Simulation summary

| Compound | System | Method | Remark | Minimum removal energy over the sites sampled, any ligands coming from the surface [eV] |
|---|---|---|---|---|
| I-covered Ir(100) at a coverage of 0.9 I atoms/nm², starting from the clean surface | removal of one surface atom as Ir(g), simulation cell with a 1.18 nm² cross-section parallel to the surface | RPBE//r²SCAN+rVV10 | not checked against measurements; an upper bound | 6.85 |
| H-capped 4H-SiC(0001) with 9.2 H per nm² swapped for I (one H on every top Si before exchange) | removal of one surface atom as SiI3(g), simulation cell with a 0.98 nm² cross-section parallel to the surface | HSE06//r²SCAN+rVV10 | not checked against measurements; a rebuilt layer, which a real surface needn't reach; an upper bound; on the hexagonally stacked one of this polytype's two terraces | 0.05 |
| H-covered GaAs(110) at a coverage of 13.3 H atoms/nm², starting from the clean surface | removal of one surface atom as AsH3(g), simulation cell with a 1.35 nm² cross-section parallel to the surface | HSE06//r²SCAN+rVV10 | not checked against measurements; a rebuilt layer, which a real surface needn't reach; an upper bound | 0.19 |
| β-Si3N4(10-10) with 3.0 HBr/nm² adsorbed on the bare surface | removal of one surface atom as NH3(g), simulation cell with a 1.32 nm² cross-section parallel to the surface | RPBE//r²SCAN+rVV10 | not checked against measurements; a rebuilt layer, which a real surface needn't reach; an upper bound | 7.84 |